Calculated properties

| compound | space group | system | functional | result |
|---|---|---|---|---|
| SnTiSrBaO6 | F-43m | - | SevenNet-l3i5 (machine-learned potential) | bulk modulus 152 GPa |
| Al3Co3Si | R-3m | neutral Si-on-Co antisite, 28 atoms per supercell | r2SCAN | density of states within about 0.4 eV of the Fermi level 0.408 states/eV per atom; spin polarisation near the Fermi level 3.26 %; net spin moment of the cell 4.33 μB; largest spin moment on one atom 0.571 μB |